Calculated properties

Crystal, Symmetry, Functional, E_form [eV/atom]
Fe₂Cu₂₄O₁₅, "C2, No. 5", r²SCAN+U, -0.68